DFT results

crystal; symmetry; system; theory; result
A-type La2O3; -; +3% biaxial strain in the (0001) plane; GGA-PBE; strain perpendicular to the (0001) plane -3.651 %
PbTaSbO6; F-43m; -; SevenNet-0+D3(BJ) (machine-learned potential); volume per atom 14 Å3/atom